Task: estimate the DFT-r2SCAN result for the (001) facet of ordered CdSe<sub>0.5</sub>S<sub>0.5</sub> in P-4m2, No. 115.
Answer: E<sub>surf</sub> 0.54 J m-2